Crystal; System; Theory; Remark; Result
reaction Rh(cod)(Cp)* + O* → Rh(cyclo[CCHCHCHCH])(cod)* + OH* on Rh(111) precovered with 7.6 O per nm²; 1.57 nm² cell, cod: 1,5-cyclooctadiene; harmonic transition-state theory on optB88-vdW//rev-vdW-DF2; "the same calculation in rev-vdW-DF2 missed its lab check on clean surfaces' barriers; the layer rearranges into a higher form than its reference, and a lower one may exist; the layer has a lower arrangement that the search missed; the search may have missed a lower arrangement of the layer; may be too fast, as any rise to the separated fragments isn't counted"; "log₁₀(k1/s⁻¹), forward step, per site with θ = 1 for each adsorbed reactant, T = 200 °C 6.8; log₁₀(k1/s⁻¹), forward step, per site with θ = 1 for each adsorbed reactant, T = 300 °C 7.9; log₁₀(k1/s⁻¹), forward step, per site with θ = 1 for each adsorbed reactant, T = 400 °C 8.6"
reaction HCl* → Cl* + H* on Ru/Si-terminated CsCl-type RuSi(110) precovered with 6.2 P per nm²; slab cell with a surface area of 0.97 nm²; harmonic transition-state theory on rev-vdW-DF2; this method missed its lab check on clean surfaces' barriers; "log10(kf/s⁻¹) at 200 °C 9.4; log10(kf/s⁻¹) at 300 °C 9.8; log10(kf/s⁻¹) at 400 °C 10.0; log10 γ at 300 °C, γ = reaction probability per gas-surface collision -2.3"
reaction Mo(CH2CHCH2)Cp(CO)2* → MoCp(CO)2* + CH2CHCH2* on Mo(321); -; harmonic transition-state theory on r2SCAN+rVV10//rev-vdW-DF2; "the same calculation in rev-vdW-DF2 missed its lab check on barriers; an adsorbate's ring lies on the surface, and has nearly left its metal; DFT didn't follow the whole path"; "log10(kf/s⁻¹) at 200 °C 6.7; log10(kf/s⁻¹) at 300 °C 7.8; log10(kf/s⁻¹) at 400 °C 8.6"
reaction Al(dmap)Cl2* → AlCl2* + dmap* on Al/Cu-terminated η2-CuAl(001) (axes b < c < a); dmap: 1-dimethylamino-2-propoxide; harmonic transition-state theory on RPBE//rev-vdW-DF2; "the surface itself rearranges; DFT didn't follow the whole path"; "log10(kf/s⁻¹) at 200 °C 3.8; log10(kf/s⁻¹) at 300 °C 5.5; log10(kf/s⁻¹) at 400 °C 6.6; log10 of the reverse rate constant in s⁻¹ at 300 °C, per site at unit coverages 7.9; log10 γ at 300 °C, γ = reaction probability per gas-surface collision -10.0"